Computed values

formula & symmetry & functional & result \\
\hline
Al$_{16}$Fe$_3$Y$_4$ & P4/mmm, tetragonal & DFT-r2SCAN & field gradient Vzz (Y) 1.84 ×10²¹ V/m²; field gradient's asymmetry (Y) 0.52 \\
MnTl$_2$LiF$_6$ & I4/mmm, tetragonal & r2SCAN+U & field gradient Vzz (Mn) -6.95 ×10²¹ V/m²; field gradient's asymmetry (Mn) 0.00; quadrupole coupling size (Mn) 55.5 MHz; highest NQR line (Mn) 16.6 MHz \\
C$_{14}$H$_{16}$CuN$_6$S$_2$ & Cmc2$_1$, orthorhombic & r2SCAN+rVV10 & field gradient Vzz (Cu) -9.01 ×10²¹ V/m²; field gradient's asymmetry (Cu) 0.15; quadrupole coupling size (Cu) 47.9 MHz; highest NQR line (Cu) 24.1 MHz \\
NbNa$_2$RbBr$_8$ & P$\bar{1}$, triclinic & r2SCAN+rVV10 & field gradient Vzz (Rb) -4.37 ×10²¹ V/m²; field gradient's asymmetry (Rb) 0.81; quadrupole coupling size (Rb) 14.1 MHz; highest NQR line (Rb) 7.79 MHz; field gradient Vzz (Na) 1.18 ×10²¹ V/m²; field gradient's asymmetry (Na) 0.57 \\
Li2Ti2RhIrGa2 & P-4m2 & DFT-r2SCAN & field gradient Vzz (Ga) 0.75 ×10²¹ V/m²; field gradient's asymmetry (Ga) 0.92; quadrupole coupling size (Ga) 3.09 MHz; highest NQR line (Ga) 1.74 MHz \\
Sc5Ru3 & P63/mcm & DFT-r2SCAN & field gradient Vzz (Ru) -11.0 ×10²¹ V/m²; field gradient's asymmetry (Ru) 0.06; quadrupole coupling size (Ru) 122 MHz; highest NQR line (Ru) 36.6 MHz \\
La2SnSe & I41/amd & r2SCAN+rVV10 & field gradient Vzz (Se) -0.09 ×10²¹ V/m²; field gradient's asymmetry (Se) 0.00 \\
Zn$_3$Ta$_4$Sc$_2$C$_3$ & C2/c, monoclinic & DFT-r2SCAN & field gradient Vzz (Sc) 3.85 ×10²¹ V/m²; field gradient's asymmetry (Sc) 0.22; quadrupole coupling size (Sc) 20.5 MHz; highest NQR line (Sc) 4.37 MHz \\
ZnMn2O4 & Fddd & r2SCAN+U & field gradient Vzz (Zn) -1.15 ×10²¹ V/m²; field gradient's asymmetry (Zn) 0.32; quadrupole coupling size (Zn) 3.40 MHz; highest NQR line (Zn) 1.00 MHz; field gradient Vzz (Mn) 1.72 ×10²¹ V/m²; field gradient's asymmetry (Mn) 0.34 \\
CuPd$_2$Ba$_2$ & C2/c, monoclinic & DFT-r2SCAN & field gradient Vzz (Ba) 10.4 ×10²¹ V/m²; field gradient's asymmetry (Ba) 0.60; quadrupole coupling size (Ba) 59.3 MHz; highest NQR line (Ba) 31.4 MHz; field gradient Vzz (Pd) 13.2 ×10²¹ V/m²; field gradient's asymmetry (Pd) 0.77 \\
thio-LISICON Li$_4$GeS$_4$ & - & DFT-r2SCAN & field gradient Vzz (Ge) 2.71 ×10²¹ V/m²; field gradient's asymmetry (Ge) 0.38; quadrupole coupling size (Ge) 12.8 MHz; highest NQR line (Ge) 2.12 MHz \\
ZrHfC$_2$ & R$\bar{3}$m, rhombohedral & DFT-r2SCAN & field gradient Vzz (Hf) 0.30 ×10²¹ V/m²; field gradient's asymmetry (Hf) 0.00; quadrupole coupling size (Hf) 24.3 MHz; highest NQR line (Hf) 5.20 MHz; field gradient Vzz (Zr) -0.13 ×10²¹ V/m²; field gradient's asymmetry (Zr) 0.00 \\
Ga$_6$Fe$_6$Mg & Immm, orthorhombic & DFT-r2SCAN & field gradient Vzz (Mg) -0.50 ×10²¹ V/m²; field gradient's asymmetry (Mg) 0.60; quadrupole coupling size (Mg) 2.40 MHz; highest NQR line (Mg) 0.678 MHz \\
Mg$_3$Rb$_2$I$_8$ & C2/m, monoclinic & r2SCAN+rVV10 & field gradient Vzz (Rb) -3.62 ×10²¹ V/m²; field gradient's asymmetry (Rb) 0.09; quadrupole coupling size (Rb) 11.7 MHz; highest NQR line (Rb) 5.84 MHz \\
PbCuHo & P6$_3$mc, hexagonal & DFT-r2SCAN & field gradient Vzz (Cu) -0.23 ×10²¹ V/m²; field gradient's asymmetry (Cu) 0.00; quadrupole coupling size (Cu) 1.21 MHz; highest NQR line (Cu) 0.603 MHz; field gradient Vzz (Pb) 15.1 ×10²¹ V/m²; field gradient's asymmetry (Pb) 0.00 \\
Y$_2$S$_3$O$_{12}$ & C2/c, monoclinic & DFT-r2SCAN & field gradient Vzz (Y) -6.37 ×10²¹ V/m²; field gradient's asymmetry (Y) 0.87 \\
GaCr$_3$Ta$_2$ & R$\bar{3}$m, rhombohedral & DFT-r2SCAN & field gradient Vzz (Ta) -4.77 ×10²¹ V/m²; field gradient's asymmetry (Ta) 0.00; quadrupole coupling size (Ta) 365 MHz; highest NQR line (Ta) 78.3 MHz; field gradient Vzz (Cr) 4.01 ×10²¹ V/m²; field gradient's asymmetry (Cr) 0.29 \\
Zn$_3$MgFr$_2$F$_{12}$ & R$\bar{3}$m, rhombohedral & DFT-r2SCAN & field gradient Vzz (Zn) -0.69 ×10²¹ V/m²; field gradient's asymmetry (Zn) 0.56; quadrupole coupling size (Zn) 2.03 MHz; highest NQR line (Zn) 0.577 MHz \\
CdYCsS$_3$ & Cmcm, orthorhombic & r2SCAN+rVV10 & field gradient Vzz (Cd) -8.89 ×10²¹ V/m²; field gradient's asymmetry (Cd) 0.10 \\
Ba3CaS4 & P4/mmm & r2SCAN+rVV10 & field gradient Vzz (Ca) -2.13 ×10²¹ V/m²; field gradient's asymmetry (Ca) 0.00; quadrupole coupling size (Ca) 2.11 MHz; highest NQR line (Ca) 0.451 MHz \\
Ag$_2$BaGeSe$_2$S$_2$ & C2, monoclinic & r2SCAN+rVV10 & field gradient Vzz (Ag) -12.8 ×10²¹ V/m²; field gradient's asymmetry (Ag) 0.59; field gradient Vzz (Ba) -3.32 ×10²¹ V/m²; field gradient's asymmetry (Ba) 0.44; quadrupole coupling size (Ba) 18.9 MHz; highest NQR line (Ba) 9.77 MHz \\
SnPdRh & P6$_3$/mmc, hexagonal & DFT-r2SCAN & field gradient Vzz (Rh) 4.59 ×10²¹ V/m²; field gradient's asymmetry (Rh) 0.00; field gradient Vzz (Pd) -4.38 ×10²¹ V/m²; field gradient's asymmetry (Pd) 0.00; quadrupole coupling size (Pd) 69.9 MHz; highest NQR line (Pd) 21.0 MHz \\
Cr$_5$N$_6$ & P6$_3$/mcm, hexagonal & DFT-r2SCAN & field gradient Vzz (N) -1.13 ×10²¹ V/m²; field gradient's asymmetry (N) 0.13; quadrupole coupling size (N) 0.558 MHz; highest NQR line (N) 0.437 MHz \\
Cs2PdPt3O6 & R-3m & DFT-r2SCAN & field gradient Vzz (Cs) -16.7 ×10²¹ V/m²; field gradient's asymmetry (Cs) 0.00; quadrupole coupling size (Cs) 1.39 MHz; highest NQR line (Cs) 0.297 MHz; field gradient Vzz (O) -5.76 ×10²¹ V/m²; field gradient's asymmetry (O) 0.44 \\
ZnPt$_5$Mg$_4$ & P4/mmm, tetragonal & DFT-r2SCAN & field gradient Vzz (Zn) -1.85 ×10²¹ V/m²; field gradient's asymmetry (Zn) 0.00; quadrupole coupling size (Zn) 5.46 MHz; highest NQR line (Zn) 1.64 MHz \\
Tl$_2$LiCl$_3$ & Pnma, orthorhombic & r2SCAN+rVV10 & field gradient Vzz (Li) 0.037 ×10²¹ V/m²; field gradient's asymmetry (Li) 0.78; quadrupole coupling size (Li) 0.036 MHz; highest NQR line (Li) 0.020 MHz \\
Bi$_2$In$_2$Ca & Cmcm, orthorhombic & r2SCAN+rVV10 & field gradient Vzz (Ca) 1.05 ×10²¹ V/m²; field gradient's asymmetry (Ca) 0.05; quadrupole coupling size (Ca) 1.04 MHz; highest NQR line (Ca) 0.222 MHz \\
Ni$_4$HfB$_4$ & P4$_2$/nmc, tetragonal & DFT-r2SCAN & field gradient Vzz (Hf) -10.6 ×10²¹ V/m²; field gradient's asymmetry (Hf) 0.00; quadrupole coupling size (Hf) 863 MHz; highest NQR line (Hf) 185 MHz; field gradient Vzz (Ni) 2.01 ×10²¹ V/m²; field gradient's asymmetry (Ni) 0.12 \\
Mg2Rh5GaP2 & P4/mbm & DFT-r2SCAN & field gradient Vzz (Mg) 0.86 ×10²¹ V/m²; field gradient's asymmetry (Mg) 0.48; quadrupole coupling size (Mg) 4.16 MHz; highest NQR line (Mg) 1.20 MHz; field gradient Vzz (Ga) 0.38 ×10²¹ V/m²; field gradient's asymmetry (Ga) 0.00 \\
Tl3ThCl7 & Cm & r2SCAN+rVV10 & field gradient Vzz (Th) 7.17 ×10²¹ V/m²; field gradient's asymmetry (Th) 0.71; quadrupole coupling size (Th) 539 MHz; highest NQR line (Th) 150 MHz \\
PtAlO2 & P63/mmc & DFT-r2SCAN & field gradient Vzz (Al) 0.94 ×10²¹ V/m²; field gradient's asymmetry (Al) 0.00; quadrupole coupling size (Al) 3.33 MHz; highest NQR line (Al) 0.998 MHz; field gradient Vzz (O) 6.88 ×10²¹ V/m²; field gradient's asymmetry (O) 0.00 \\
K2MgMo2O8·2H2O & P-1 & DFT-r2SCAN & field gradient Vzz (K) 1.25 ×10²¹ V/m²; field gradient's asymmetry (K) 0.41; quadrupole coupling size (K) 1.83 MHz; highest NQR line (K) 0.940 MHz; field gradient Vzz (Mg) 0.37 ×10²¹ V/m²; field gradient's asymmetry (Mg) 0.69 \\